Computed values

Q: What does LDA give for Ni_Ga in wurtzite GaN (1 in every 18 substituted) (remark: doubtful: it includes the strain energy of another functional's geometry)?
A: The substitution energy is 3.62 eV.

Q: What does MACE-MPA-0 (machine-learned potential) give for Al_Zn (site 4 of 7) in S4Se3Zn7 (Cm, No. 8) (1 in every 14 substituted)?
A: The substitution energy is -0.18 eV.

Q: What does LDA give for S_Br in a sheet of Br6CdMn2 (1 in every 24 substituted) (remark: doubtful: it includes the strain energy of another functional's geometry)?
A: The substitution energy is 1.40 eV.

Q: What does HSE06 give for Cd_In in AuBaInZn (R3m, No. 160) (1 in every 8 substituted)?
A: The substitution energy is 0.15 eV.

Q: What does HSE06 give for Sb substituting for Ge in KGeH3 (P21/m) (1 in 6)?
A: The substitution energy is 1.72 eV.

Q: What does r2SCAN-L give for Se_P in CoCrP (Pnma, No. 62) (1 in every 8 substituted) (remark: doubtful: it includes the strain energy of another functional's geometry)?
A: The substitution energy is 1.79 eV.

Q: What does r2SCAN+D4 give for Zn_Ga (next to 2 As and 2 Bi) in As3BiGa4 (C2, No. 5) (1 in every 24 substituted) (remark: doubtful: it includes the strain energy of another functional's geometry)?
A: The substitution energy is 0.30 eV.

Q: What does r²SCAN give for Cd_In in B2GaInNb4 (P-6m2, No. 187) (1 in every 4 substituted)?
A: The substitution energy is 0.73 eV.

Q: What does GGA-PBEsol give for O_C in CNSiTi3 (P-3m1, No. 164) (1 in every 8 substituted) (remark: doubtful)?
A: The substitution energy is -3.58 eV.

Q: What does HSE06 give for Si_Al in AlCa2GeP (P-1, No. 2) (1 in every 6 substituted)?
A: The substitution energy is 1.06 eV.

Task: estimate the HSE06 result for Hf substituting for Pd in PdSe2 (Pa-3) (1 in 8).
Answer: substitution energy -1.64 eV

Q: What does HSE06 give for Hg_Zn in Ba3Sn2Zn2 (C2/m, No. 12) (1 in every 8 substituted)?
A: The substitution energy is -0.60 eV.

Task: estimate the PET-OMat-S (machine-learned potential) result for Zn substituting for Pd in Sc2Pd2Ag (P4/mbm) (1 in 12).
Answer: substitution energy 0.97 eV

Task: estimate the GGA-PBEsol result for Hf_Zr in YZn9Zr2 (C2/m, No. 12) (1 in every 6 substituted).
Answer: substitution energy 0.25 eV

Task: estimate the r2SCAN+D3(BJ) result for In_Sn (site 1 of 2) in Se10Sn2TiZr2 (P3m1, No. 156) (1 in every 6 substituted).
Answer: substitution energy 0.31 eV

Task: estimate the GGA-PBEsol result for Co_Cr in CrNaSe2 (P-3m1, No. 164) (1 in every 9 substituted).
Answer: substitution energy 0.93 eV

Q: What does r2SCAN+D4 give for C substituting for N (next to 3 Ga and 1 In) in In4Ga3AlN8 (Cmm2) (1 in 16)?
A: The substitution energy is 3.40 eV.

Task: estimate the HSE06 result for Sb_Ge (site 6 of 7) in Ge7S2Se2Te3 (Cm, No. 8) (1 in every 28 substituted) (remark: doubtful: it includes the strain energy of another functional's geometry).
Answer: substitution energy 0.92 eV

Q: What does PET-OMAD-S (machine-learned potential) give for As_P (next to 2 Ga and 2 In) in Ga5In3P2Sb6 (Pmm2, No. 25) (1 in every 4 substituted)?
A: The substitution energy is -0.07 eV.

Task: estimate the GGA-PBEsol result for Ir_Ge (10-fold site) in Ge3Nb5 (Fmmm, No. 69) (1 in every 12 substituted) (remark: doubtful).
Answer: substitution energy 0.80 eV

Task: estimate the r2SCAN+SOC result for Cl_S in As2SSc4Se (P2/m, No. 10) (1 in every 4 substituted) (remark: doubtful: it includes the strain energy of another functional's geometry).
Answer: substitution energy 1.25 eV

Task: estimate the SevenNet-0 (machine-learned potential) result for Cd substituting for Hg in Ag2HgGeSe2Te2 (C2) (1 in 4).
Answer: substitution energy -0.65 eV

Q: What does r²SCAN give for I substituting for Se (next to 4 Cu) in Cu4TeSe5 (Pmmn) (1 in 20)?
A: The substitution energy is 0.17 eV.

Q: What does HSE06 give for Sn_In (site 3 of 3) in Ga2In3N8Sc3 (Pm, No. 6) (1 in every 6 substituted) (remark: doubtful: it includes the strain energy of another functional's geometry)?
A: The substitution energy is 1.15 eV.

Task: estimate the HSE06 result for Ti_Ta (next to 8 Mo and 6 Ta) in Mo5Ta3 (I4mm, No. 107) (1 in every 12 substituted).
Answer: substitution energy 0.25 eV

Q: What does HSE06 give for Al_Ga (site 3 of 3) in Ga5InSb6 (P-4m2, No. 115) (1 in every 10 substituted) (remark: doubtful: it includes the strain energy of another functional's geometry)?
A: The substitution energy is -0.06 eV.

Task: estimate the GGA-PBEsol result for Au_Sn in Cu2HgSnTe4 (I-42m, No. 121) (1 in every 4 substituted).
Answer: substitution energy 0.84 eV

Q: What does vdW-DF-C09 give for Cd substituting for Ag in ScPt2Ag (I4/mmm) (1 in 8) (remark: doubtful: it includes the strain energy of another functional's geometry)?
A: The substitution energy is -0.53 eV.

Q: What does r2SCAN+rVV10 give for As substituting for Si in Ti3SiO (Cmcm) (1 in 6)?
A: The substitution energy is -0.37 eV.

Q: What does MACE-MPA-0 (machine-learned potential) give for Rb_Cs in AsCsPb (Cm, No. 8) (1 in every 12 substituted)?
A: The substitution energy is 0.06 eV.

Q: What does MACE-MPA-0 (machine-learned potential) give for Sn_Ti (site 3 of 4) in C2HfN3Ti4 (R3m, No. 160) (1 in every 16 substituted)?
A: The substitution energy is 5.87 eV.

Q: What does MACE-MPA-0 (machine-learned potential) give for Ni_Co in Co4IrZr (F-43m, No. 216) (1 in every 16 substituted)?
A: The substitution energy is -0.13 eV.